First-principles data

the gas-phase dissociation SiMe2(NHMe) → SiMe2 + NHMe; B2GP-PLYP-D3(BJ)//ωB97X-D3(BJ) (remark: not checked against measurements); BDE at 0 K 3.21 eV
gas-phase dissociation SeMe(CF3) → SeMe + CF3; B2GP-PLYP-D3(BJ)//ωB97X-D3(BJ) (remark: not checked against measurements); BDE at 0 K 2.66 eV
gas-phase fragmentation of Ge(OH) into atomic germanium and OH; CCSD(T)//ωB97X-D3(BJ) (remark: not checked against measurements; an atom's spin-orbit lowering may be too small); BDE at 0 K 4.21 eV
reaction FeH₂(CO)(g) → FeH(CO)(g) + H(g); CCSD(T)//ωB97X-D3(BJ) (remark: not checked against measurements; a ground state's spin is unsure); BDE at 0 K 1.87 eV